Calculated properties

Crystal; Symmetry; Theory; Result
AuNb2S4; P3m1; r²SCAN+rVV10; "nearest-neighbour bond length d(Au–S) 2.31 Å; nearest-neighbour bond length d(Nb–S) 2.46 Å"
trigonal RhSF; P3m1, trigonal; hybrid DFT (HSE06); "theoretical min. direct gap 3.01 eV; theoretical SOC-corrected band gap 1.98 eV"